Calculated properties

Compound	Symmetry	System	Theory	Remark	E_vac − EF [eV]
HfZrC(11-20)	P3m1, #156	slab thickness = 4.9 Å	r2SCAN+SOC	-	3.2
Co2Ga2Ge(10-10)	P-3m1, #164	slab thickness = 13.7 Å	hybrid DFT (HSE06)	-	4.6
hexagonal Laves phase NbCr2(10-10)	-	slab thickness = 4.2 Å	DFT-PBEsol	-	4.3
Cu2SnBi	P-3m1	(10-10) surface, 11.0 Å film	DFT (r2SCAN)	-	4.3
Au4CuGa(010)	Cmmm, #65	slab thickness = 21.7 Å	vdW-DF3-opt2	-	5.1
MgIr2Sn2	-	(10-10) film, about 12 Å thick (on the ordered crystal's own axes), with Pt for the outermost Ir	DFT (r2SCAN)	-	4.7
TiNiAl2	-	slab cut parallel to the (001) plane, ~12 Å thick, indexed on the ordered crystal's axes	rMS-RPBEl	-	4.0
V2S3	R-3c	(11-20) surface, 11.2 Å film	DFT (r2SCAN)	doubtful: the cells may be in different spin or electronic states, so their differences needn't come from the stated change	5.4
MgGdAg(10-10)	P-62m, #189	slab thickness = 13.2 Å	DFT-PBEsol	not the ground state	3.2
ordered Zr0.8Ti0.2Zn(110)	P4/mmm, #123	slab thickness = 6.9 Å	DFT-PBEsol	-	4.2
Hf6PtTe2	P-62m	(10-10) surface, 19.8 Å film	rMS-RPBEl	-	3.7
YFe4Sn6	-	slab cut parallel to the (001) plane, about 9 Å thick, orientation given in the ordered crystal's axes, with silicon in place of the outermost tin	hybrid DFT (HSE06)	doubtful	5.0